Simulation summary

diamond-cubic Ge in Fd-3m, Zn on Ge's site, charge -2
functional: r2SCAN
separation between the zinc atom and each of its 4 nearest germanium atoms: 2.38 angstrom
radial force constant kr between Zn and each of its 4 nearest Ge neighbours: 6.3 eV/Å²